Relaxed structures from a DFT study of 1,3-dimethylimidazol-2-ylidene adsorbed on TiN(111), with a full layer of O in the places of the next N, and H on one O in three

They can include metastable forms and reference structures, such as a clean host or a free molecule. Learned potentials proposed many of the starting structures, and made any amorphous part.

A slab (C5H12N38O24Ti48), relaxed in r2SCAN+rVV10 with the first 48 atoms held:
127
Lattice="10.3475 0 0 -5.1737 8.9612 0 0 0 31" pbc="T T F"
O 1.725 0 5
O 6.898 0 5
O -0.862 1.494 5
O 4.311 1.494 5
O 1.725 2.987 5
O 6.898 2.987 5
O -0.862 4.481 5
O 4.311 4.481 5
O -3.449 5.974 5
O 1.725 5.974 5
O -0.862 7.468 5
O 4.311 7.468 5
Ti 3.449 0 5.95
Ti 8.623 0 5.95
Ti 0.862 1.494 5.95
Ti 6.036 1.494 5.95
Ti -1.725 2.987 5.95
Ti 3.449 2.987 5.95
Ti 0.862 4.481 5.95
Ti 6.036 4.481 5.95
Ti -1.725 5.974 5.95
Ti 3.449 5.974 5.95
Ti -4.311 7.468 5.95
Ti 0.862 7.468 5.95
N 0 0 7.17
N 5.174 0 7.17
N 2.587 1.494 7.17
N 7.761 1.494 7.17
N 0 2.987 7.17
N 5.174 2.987 7.17
N -2.587 4.481 7.17
N 2.587 4.481 7.17
N 0 5.974 7.17
N 5.174 5.974 7.17
N -2.587 7.468 7.17
N 2.587 7.468 7.17
Ti 1.725 0 8.389
Ti 6.898 0 8.389
Ti -0.862 1.494 8.389
Ti 4.311 1.494 8.389
Ti 1.725 2.987 8.389
Ti 6.898 2.987 8.389
Ti -0.862 4.481 8.389
Ti 4.311 4.481 8.389
Ti -3.449 5.974 8.389
Ti 1.725 5.974 8.389
Ti -0.862 7.468 8.389
Ti 4.311 7.468 8.389
N 8.622 0 9.611
N 0.861 1.499 9.616
N 6.037 1.493 9.617
N -1.721 2.99 9.616
N 3.457 2.985 9.616
N 0.862 4.481 9.613
N 6.034 4.476 9.617
N -1.73 5.98 9.617
N 3.45 5.976 9.612
N -4.312 7.469 9.616
N 0.863 7.469 9.613
N -1.728 8.956 9.617
Ti 0.004 0.007 10.84
Ti 2.587 1.493 10.845
Ti 7.765 1.499 10.841
Ti -2.587 4.482 10.849
Ti 2.594 4.471 10.827
Ti -0.012 5.974 10.831
Ti 5.177 5.969 10.838
Ti -0.005 8.96 10.839
Ti 0.006 2.999 10.857
Ti 5.183 2.978 10.855
Ti -2.601 7.47 10.858
Ti 2.587 7.469 10.855
N 1.728 5.982 12.049
N 4.317 1.505 12.071
N 9.484 1.493 12.075
N 1.711 2.982 12.063
N 6.882 2.991 12.075
N -0.859 4.467 12.067
N 4.311 4.482 12.075
N -3.442 5.984 12.074
N -0.86 7.467 12.077
N 4.305 7.466 12.056
N -3.438 8.948 12.072
N 1.725 8.955 12.057
Ti 0.898 1.415 13.24
Ti 6.078 1.42 13.247
Ti 3.361 2.994 13.239
Ti 8.537 2.982 13.245
Ti 0.905 4.552 13.217
Ti -1.673 5.903 13.245
Ti 5.952 7.467 13.242
Ti 8.621 0.004 13.275
Ti 3.495 0.074 13.255
Ti 6.075 4.561 13.258
Ti 3.458 5.971 13.286
Ti 0.856 7.478 13.294
O 2.583 1.493 14.286
O 7.761 1.488 14.292
O 2.585 4.479 14.28
O 7.761 4.477 14.292
O 0.005 5.972 14.292
O 5.158 5.976 14.306
O 2.584 7.455 14.266
O -0.002 8.951 14.293
O 5.163 8.954 14.305
O 0.015 3 14.378
O 5.167 2.985 14.383
O -2.588 7.463 14.384
H 5.128 2.988 15.342
H 0.118 3.1 15.326
H -2.595 7.445 15.343
H -0.375 1.003 16.196
H 1.01 5.812 16.155
H 2.719 5.491 16.392
H 4.116 7.543 16.409
H 8.733 2.243 16.451
C 3.215 7.991 16.798
C 9.21 1.365 16.885
C 1.84 5.934 16.853
N 8.198 0.332 17.011
N 2.071 7.355 17.05
C 6.886 0.537 17.363
C 1.113 8.28 17.381
H 6.498 1.525 17.53
H 0.09 7.996 17.547
H 1.627 5.466 17.816
H -0.718 1.592 17.867
